Calculated properties

Cd2Si2P3Sb (C2), in the Cd2Si2P3As lattice | r²SCAN (remark: doubtful) | static dielectric constant 12.8
BaSrMgAs2 (Cmc21) | SG4 | transverse speed of sound in a polycrystal 2.347 km/s | elastic Debye temperature 250.6 K
Pd2AuCu2 (C2/m) | PET-OMat-S (machine-learned potential) | volume 14.5 Å³ per atom
HgCdC4N4S4 (I-4), under uniaxial strain of -3% in the [100] direction | r²SCAN | lowest optical phonon at the zone centre (negative if imaginary) 29.23 cm⁻¹ | mean electronic relative permittivity 3.424 | long-wavelength refractive index (mean over directions) 1.851 [measured: unstrained HgCdC4N4S4 (I-4): refractive index 2.073 (single crystal, at 435.8 nm, in the basal plane, 293 K)]
Mg2CdZn2Te5 (I-4m2) | HSE | bulk modulus 41 GPa
YAgS2 (P-3m1) | r²SCAN | calculated band gap 1.80 eV
Cu2CaSiSe4 (I-42m) | LC-ωPBE (remark: without LO-TO splitting) | highest zone-center phonon frequency 460 cm⁻¹
Ta2Nb2Ru (I4/mmm) | r²SCAN-L (remark: doubtful: it includes the strain energy of another functional's geometry) | formation energy -0.22 eV per atom